First-principles data

Compound; Space group; Case; Functional; Volume per atom [Å3/atom]
Hg1 Se4 Te1 Zn4; Imm2; +2.4% biaxial strain in the (001) plane; DFT (PBE); 26.6
Al2 As1 Ga1 In1 P3; Amm2; Amm2 order with 50% unlike pairs; PET-MAD-S 1.6 (machine-learned potential); 22.3
Na2AgI3; P-3m1; -; DFT (PBEsol); 30.6
Nb1 Si4 Ti1; F222; -; MACE-MPA-0 (machine-learned potential); 14.5